Computed values

monoclinic TaNb$_{2}$CuAl$_{7}$ (space group Cm); DFT (PBEsol); formation energy from the elements -0.26 eV/atom
orthorhombic AlNbO$_{2}$Se$_{2}$ (space group Cmmm); DFT (PBEsol); formation energy from the elements -1.50 eV/atom
trigonal InB$_{5}$P$_{2}$Sb$_{4}$ (space group P3m1); MS2 (remark: doubtful: it includes the strain energy of another functional's geometry); formation energy from the elements 0.25 eV/atom
orthorhombic LaLuAl$_{2}$O$_{6}$ (space group Imm2); WC; formation energy from the elements -3.45 eV/atom